Simulation summary

Formula & System & Theory & Zero-point vibrational energy (ZPVE) correction to the barrier height, measured from the adsorbed state [eV] & Zero-point energy correction to the transition-state energy relative to the separated reactants [eV] & Change in zero-point energy on adsorption, before reaction [eV] & Zero-point energy correction to the reaction energy from the separated reactants to the separated products [eV] \\
\hline
H-covered Ge(110) & reaction GeCl4(g) + H* → GeCl3* + HCl(g) (exchange with a surface group; the two bonds swap partners) at a surface Ge atom, 1.36 nm² cell & r2SCAN+rVV10 & -0.09 & -0.08 & 0.01 & -0.04 \\